DFT results

Formula  Space group  System  Method  Strain perpendicular to the (11-20) plane [%]
hexagonal SnCu3  P6_3/mmc  -1.2% equibiaxial strain in (11-20)  r²SCAN  1.518
rhombohedral AlGa4In2Sb7  R3m  +1.5% equibiaxial strain in (11-20)  r²SCAN  -0.815
trigonal S  P3_221  +4.5% equibiaxial strain in (11-20)  HSE06+D3  -2.470
Ru2B3  P63/mmc  -1% biaxial strain in the (11-20) plane  r²SCAN  0.778
Ga3Al2P4Sb  R3m  -1.5% biaxial strain in the (11-20) plane  r²SCAN  0.901
rhombohedral Zr3O  R-3c  +1% equibiaxial strain in (11-20)  r²SCAN  -0.955
hexagonal Co3Ir3W2  P-6m2  +1.5% equibiaxial strain in (11-20)  PBEsol  -0.955
RuNi2Al3  P-3m1  -0.75% biaxial strain in the (11-20) plane  r²SCAN  0.560